First-principles data

Calculations on a copper substitutional on zinc (CuZn) (site 1 of 6) in monoclinic Zn6Mg2S7Se (Cm, no. 8) (substitution level 1/12) with hybrid DFT (HSE06) (remark: doubtful: it includes the strain energy of another functional's geometry) yield a ΔE_sub of 2.3 eV. Calculations on a neutral scandium vacancy (VSc) in cubic scandium thallium boride (Sc3TlB) (Pm-3m, no. 221) (cell size N_atoms = 35) with HSE12s yield a density of states N(E) averaged over approximately EF ± 0.4 eV of 0.648 states/eV per atom.